Simulation summary

Compound, System, Theory, Result
wurtzite GaN co-doped with Ca (8.33% of cation sites) and Si (8.33% of cation sites), "(0001) film, equibiaxial strain +2%, one SQS realization, cell contents Ga40Ca4Si4N48", r2SCAN+rVV10, mean net Bader charge of Ga 1.65 e; mean net Bader charge of Ca 1.45 e; mean net Bader charge of Si 3.10 e; mean net Bader charge of N -1.75 e
"GaN:Sc (50 cat%), layered hexagonal structure with the layers fixed flat", "relaxed lattice parameters and positions (zero stress), one Ga24Sc24N48 SQS, no configurational averaging", r2SCAN+rVV10, mean net Bader charge of Ga 1.66 e; mean net Bader charge of Sc 1.89 e; mean net Bader charge of N -1.78 e